First-principles data

Formula & Space group & Method & Volume [Å³ per atom] \\
\hline
Hf2NiGa3 & R-3m & PET-OMat-S (machine-learned potential) & 16.0 \\